Calculated properties

r2SCAN+rVV10 gives ZrCp(NMe2)3 adsorbed on bare GaN(10-10) (coverage 0.55 per nm², intact) (remark: partly dissociated, with a bond stretched by over 18%) a shortest bond from adsorbate Zr to surface N of 2.25 Å, a shortest bond from adsorbate N to surface Ga of 1.95 Å, a largest change in Zr-N bond length on adsorption of 0.497 Å, a largest change in Zr-C bond length on adsorption of 0.134 Å and a largest change in C-N bond length on adsorption of 0.039 Å.